DFT results

We ran DFT (r2SCAN) on K at an interstitial site (Kᵢ) in monoclinic B₄C [Cm] and found that its nearest-neighbour distance dNN of K (neighbour: C), charge +1 is 2.22 Å and its nearest-neighbour distance dNN of K (neighbour: C), charge 0 is 2.21 Å.